Simulation summary

crystal; space group; case; functional; result
VTaO4; #65; -0.5% (100) biaxial strain; DFT (PBE); "longest V bond length in the first coordination shell 2.034 angstrom; perpendicular strain ε_⊥ along the (100) normal 0.175 %"
TiVO4; #8; +1.2% (010) biaxial strain; DFT (PBE); "longest V bond length in the first coordination shell 2.157 angstrom; perpendicular strain ε_⊥ along the (010) normal -0.928 %"
ZrTaVSi6; #3; +1.5% strain applied along the [010] axis; r2SCAN meta-GGA; "longest V bond length in the first coordination shell 2.837 angstrom; mean transverse strain ε_trans -0.232 %"
NiV2O6; P-1; +1% uniaxial strain along [001]; DFT (PBEsol); "longest V bond length in the first coordination shell 1.995 angstrom; mean transverse strain ε_trans -0.269 %"
Ti3VO8; #21; -; DFT (PBEsol); longest V bond length in the first coordination shell 1.945 angstrom
PtV2P2Br2; C2/m; +2% uniaxial strain along [100]; DFT (PBE); "longest V bond length in the first coordination shell 2.378 angstrom; mean transverse strain ε_trans -0.709 %"
VTaSe4; #65; -1.5% strain applied along the [001] axis; DFT (PBE); "longest V bond length in the first coordination shell 2.601 angstrom; mean transverse strain ε_trans 0.429 %"
Y2GaVO7; #8; -1.5% strain applied along the [010] axis; DFT (PBEsol); "longest V bond length in the first coordination shell 1.741 angstrom; mean transverse strain ε_trans 0.548 %"
beta1-divanadium hydride; -; +2% (001) biaxial strain; DFT (PBEsol); "longest V bond length in the first coordination shell 1.775 angstrom; perpendicular strain ε_⊥ along the (001) normal -1.906 %"
Rb2VPAs; #71; at 4.5 GPa; DFT (PBEsol); "longest V bond length in the first coordination shell 2.388 angstrom; relative volume change -11.73 %"
Ta2W3VC6; #8; -1% (010) biaxial strain; r2SCAN meta-GGA; "longest V bond length in the first coordination shell 2.211 angstrom; perpendicular strain ε_⊥ along the (010) normal 0.370 %"
TiVGe4; #22; +2% strain applied along the [010] axis; r2SCAN meta-GGA; "longest V bond length in the first coordination shell 2.900 angstrom; mean transverse strain ε_trans -0.217 %"